Calculated properties

| Crystal | Space group | System | Theory | Remark | Result | lab value |
|---|---|---|---|---|---|---|
| Cr3HfN4 | Cmmm, No. 65 | on the lattice of HfTi3N4 | DFT (PBEsol) | - | DOS within ~0.2 eV of EF 0.431 states/eV per atom; degree of spin polarisation around EF 35.85 %; highest spin moment of any atom 2.682 Bohr magnetons | - |
| ordered IrGe0.5Si0.5 | P21, No. 4 | -0.75% biaxial strain in the (001) plane | DFT (PBE) | doubtful | DOS within ~0.2 eV of EF 0.119 states/eV per atom | - |
| CoFe3B2 | Fmm2, No. 42 | - | DFT (PBEsol) | - | DOS within ~0.2 eV of EF 0.718 states/eV per atom; degree of spin polarisation around EF -4.44 %; highest spin moment of any atom 1.816 Bohr magnetons | - |
| NbWCN | P-6m2, No. 187 | - | DFT (PBEsol) | - | DOS within ~0.2 eV of EF 0.453 states/eV per atom; mean carrier speed at the Fermi energy 5.084 10⁵ m/s | - |
| TaScSe2Te2 | P-6m2, No. 187 | - | PBE+D3(BJ) | - | DOS within ~0.2 eV of EF 0.888 states/eV per atom | - |
| NiAs-type BiPt | P63/mmc | - | WC | - | DOS within ~0.2 eV of EF 0.484 states/eV per atom; mean carrier speed at the Fermi energy 8.678 10⁵ m/s | - |
| Mo2NbCrC2 | P3m1, No. 156 | - | DFT (PBEsol) | - | DOS within ~0.2 eV of EF 0.537 states/eV per atom; Drude ħω_p (rms average over x, y and z) 4.553 eV; ab-plane unscreened plasma frequency 4.609 eV; Drude plasma frequency for light polarized along c 4.438 eV; direction-averaged resistivity scaling figure of merit (ρ0λ) 10.66 10⁻¹⁶ Ω m²; ρ0λ within the basal plane 9.873 10⁻¹⁶ Ω m² | - |
| TaTiO4 | Cmmm, No. 65 | -3% uniaxial strain along [010] | DFT (PBE) | - | DOS within ~0.2 eV of EF 0.535 states/eV per atom; degree of spin polarisation around EF 59.58 %; highest spin moment of any atom 0.519 Bohr magnetons; E_strain 11.34 meV/atom; σ_uniaxial (tensile > 0) -10.47 GPa | - |
| TaNbSi | Ima2, No. 46 | - | DFT (PBEsol) | - | DOS within ~0.2 eV of EF 0.624 states/eV per atom | - |
| HfZnH6 | R-3m, No. 166 | at 20 GPa | DFT (PBEsol) | - | DOS within ~0.2 eV of EF 0.085 states/eV per atom | - |
| VW2GeSi5 | Cm, No. 8 | - | DFT (PBE) | - | DOS within ~0.2 eV of EF 0.325 states/eV per atom | - |
| FeNi3 | C2/m, No. 12 | - | revPBE | - | DOS within ~0.2 eV of EF 1.245 states/eV per atom; mean carrier speed at the Fermi energy 2.506 10⁵ m/s; degree of spin polarisation around EF -74.17 %; highest spin moment of any atom 2.854 Bohr magnetons | FeNi3 (Pm-3m): ordered moment = 3 μB (for Fe, ordered alloy, approximate value, neutron scattering) |